DFT results

rhombohedral Ge₃Te₄ in R3̄m was studied in r2SCAN, from the Fermi surface, where its average Drude plasma frequency calculated with r2SCAN equals 4.27 eV.
trigonal BiTe₂ in P3̄m1 was studied in r2SCAN, from the Fermi surface, where its average Drude plasma frequency calculated with r2SCAN equals 7.38 eV.
rhombohedral Cu₃Se₄ in R3̄m was studied in r2SCAN, from the Fermi surface, where its average Drude plasma frequency calculated with r2SCAN equals 3.20 eV.
Within r2SCAN, from the Fermi surface, Bi2Te3-type In₂Te₃ is found to have an average Drude plasma frequency calculated with r2SCAN of 2.80 eV.